First-principles data

We ran r²SCAN on AgZr6P3S6 (P-31m, No. 162) and found that its E_form is -1.54 eV per atom. We ran r²SCAN on LaNiSn3 (Cmmm, No. 65) and found that its E_form is -0.59 eV per atom. When Na2Lu4Si8PN17 (Cm, No. 8) is calculated with r²SCAN, the E_form is -1.40 eV per atom. When Mn9Ge (P4/m, No. 83) is calculated with r²SCAN, the E_form is -0.05 eV per atom. We ran r²SCAN on CsSiAsTe (P-43m) and found that its E_form is -0.53 eV per atom. When Na2HfTe3 (C2/c, No. 15) is calculated with r2SCAN+rVV10, the E_form is -1.09 eV per atom. When K2Zn2GaBi3 (Cmcm, No. 63) is calculated with r2SCAN+rVV10, the E_form is -0.14 eV per atom. When Mo8Tc16AlSi7 (Fm-3m, No. 225) (no spin) is calculated with r²SCAN, the E_form is -0.31 eV per atom. We ran r²SCAN on CdBeTe2 (P-4m2, No. 115) and found that its E_form is -0.46 eV per atom. We ran r2SCAN+rVV10 on CsPt2Te3 (R-3m) and found that its E_form is -0.68 eV per atom. When MgZn5O6 (C2/m, No. 12) is calculated with r²SCAN, the E_form is -1.77 eV per atom. We ran revTPSS on Mg3Zn5Hf4O16 (P2, No. 3) and found that its E_form is -2.54 eV per atom. When RbNa2Al4Ti6N13 (P-3m1, No. 164) is calculated with r2SCAN+rVV10, the E_form is -1.51 eV per atom. When dysprosium sulfide fluoride (DySF) (P4/nmm, No. 129) is calculated with r2SCAN+rVV10, the E_form is -3.44 eV per atom. When epsilon-copper(I) antimonide (Pmmn, No. 59) is calculated with GGA-PBEsol, the E_form is 0.07 eV per atom. In experiments on Cu3Sb (phase not stated), the formation enthalpy is -2.5 kcal/mol, or -0.0271 eV/atom (298 K). We ran r²SCAN on Zr2CuZn2Al (C2/m) and found that its E_form is -0.41 eV per atom. We ran r2SCAN+U on SrRuO3(O2) (P-1, No. 2) and found that its E_form is -1.44 eV per atom. When ZrGe7O16 (Immm, No. 71) is calculated with HSE, the E_form is -1.87 eV per atom. When Co3PdPt2 (P63/mcm) is calculated with r²SCAN, the E_form is 0.00 eV per atom. When AgNi2AlO6 (C2/m, No. 12) is calculated with r²SCAN, the E_form is -1.41 eV per atom. When NbVO5 (P21/m) is calculated with r2SCAN+rVV10, the E_form is -2.64 eV per atom. We ran r²SCAN on Mg4Rh5Hg2 (P4/mmm, No. 123) and found that its E_form is -0.30 eV per atom. When chalcopyrite BeSiAs2 (I-42d, No. 122) is calculated with r2SCAN+rVV10, the E_form is -0.29 eV per atom. When Hf4PdGe4 (Pnma, No. 62) is calculated with r²SCAN, the E_form is -0.71 eV per atom.